First-principles data

Task: estimate the r2SCAN+rVV10 result for PSe (space group C2/m).
Answer: mean onsite force constant of the phosphorus atoms 187 N/m and mean onsite force constant of the selenium atoms 133 N/m

Q: What does DFT (r2SCAN) give for Y2Cu(SO4)2(TeO3)2 (space group P-1)?
A: The mean onsite force constant of the yttrium atoms is 200 N/m, the mean onsite force constant of the copper atoms is 206 N/m, the mean onsite force constant of the tellurium atoms is 462 N/m, the mean onsite force constant of the sulfur atoms is 1230 N/m and the mean onsite force constant of the oxygen atoms is 301 N/m.

Task: estimate the DFT (r2SCAN) result for EuPtGe3 (space group I4mm).
Answer: mean onsite force constant of the europium atoms 59 N/m, mean onsite force constant of the platinum atoms 173 N/m and mean onsite force constant of the germanium atoms 117 N/m

Q: What does DFT (r2SCAN) give for Fe3AlSi2 (space group P4/mmm)?
A: The mean onsite force constant of the iron atoms is 251 N/m, the mean onsite force constant of the aluminum atoms is 200 N/m and the mean onsite force constant of the silicon atoms is 195 N/m.

Q: What does r2SCAN+rVV10 give for CsCuS4 (space group P212121)?
A: The mean onsite force constant of the cesium atoms is 32 N/m, the mean onsite force constant of the copper atoms is 81 N/m and the mean onsite force constant of the sulfur atoms is 139 N/m.

Q: What does DFT (r2SCAN) give for Ba2LaSbO6 (space group C2/m)?
A: The mean onsite force constant of the barium atoms is 83 N/m, the mean onsite force constant of the lanthanum atoms is 234 N/m, the mean onsite force constant of the antimony atoms is 561 N/m and the mean onsite force constant of the oxygen atoms is 159 N/m.

Task: estimate the DFT (r2SCAN) result for Nd4Si2O7Se3 (space group I41/amd).
Answer: mean onsite force constant of the neodymium atoms 161 N/m, mean onsite force constant of the silicon atoms 694 N/m, mean onsite force constant of the oxygen atoms 277 N/m and mean onsite force constant of the selenium atoms 104 N/m

Task: estimate the DFT (r2SCAN) result for SmOF (space group Pnma).
Answer: mean onsite force constant of the samarium atoms 251 N/m, mean onsite force constant of the oxygen atoms 192 N/m and mean onsite force constant of the fluorine atoms 70 N/m

Q: What does DFT (r2SCAN) give for CaO2 (space group Immm)?
A: The mean onsite force constant of the calcium atoms is 139 N/m and the mean onsite force constant of the oxygen atoms is 192 N/m.

Task: estimate the r2SCAN+rVV10 result for ordered Hg0.5Cd0.5Se (space group P3m1).
Answer: mean onsite force constant of the mercury atoms 67 N/m, mean onsite force constant of the cadmium atoms 87 N/m and mean onsite force constant of the selenium atoms 113 N/m

Q: What does DFT (r2SCAN) give for K2Pt(NO2)4Br2 (space group P21/c)?
A: The mean onsite force constant of the potassium atoms is 29 N/m, the mean onsite force constant of the platinum atoms is 484 N/m, the mean onsite force constant of the nitrogen atoms is 788 N/m, the mean onsite force constant of the bromine atoms is 85 N/m and the mean onsite force constant of the oxygen atoms is 398 N/m.

Q: What does DFT (r2SCAN) give for SrGe2O5 (space group P-1)?
A: The mean onsite force constant of the strontium atoms is 154 N/m, the mean onsite force constant of the germanium atoms is 476 N/m and the mean onsite force constant of the oxygen atoms is 252 N/m.

Q: What does r2SCAN+rVV10 give for C2H2O4Pb (space group P212121)?
A: The mean onsite force constant of the lead atoms is 88 N/m, the mean onsite force constant of the hydrogen atoms is 216 N/m, the mean onsite force constant of the carbon atoms is 902 N/m and the mean onsite force constant of the oxygen atoms is 397 N/m.

Q: What does DFT (r2SCAN) give for Y2GeO4(CO3) (space group P-1)?
A: The mean onsite force constant of the yttrium atoms is 218 N/m, the mean onsite force constant of the germanium atoms is 613 N/m, the mean onsite force constant of the carbon atoms is 877 N/m and the mean onsite force constant of the oxygen atoms is 310 N/m.

Q: What does DFT (r2SCAN) give for Bi3(TeO6)(BO3) (space group P63)?
A: The mean onsite force constant of the bismuth atoms is 181 N/m, the mean onsite force constant of the boron atoms is 613 N/m, the mean onsite force constant of the tellurium atoms is 696 N/m and the mean onsite force constant of the oxygen atoms is 226 N/m.

Q: What does DFT (r2SCAN) give for KLaO2 (space group R-3m)?
A: The mean onsite force constant of the potassium atoms is 41 N/m, the mean onsite force constant of the lanthanum atoms is 193 N/m and the mean onsite force constant of the oxygen atoms is 91 N/m.